First-principles data

Within r2SCAN+rVV10, tetrakis(ethylmethylamido)hafnium adsorbed on a full inhibitor layer of butylphosphonic acid (bound by BuPO3H2 → PC4H10O3* + ½ H2; 5.7 per nm²), less one molecule per cell, on clean ruthenium (0001) surface (surface cell area 1.57 nm²) (remark: the reference layer relaxed to a lower form) is found to have a closest H···H contact between the adsorbed molecule and the inhibitor layer of 2.23 angstrom, a Δz of the precursor's Hf from the undisturbed layer's top heavy atom, positive above it of 3.1 angstrom and a total Bader charge of the adsorbed molecule of 0.02 e.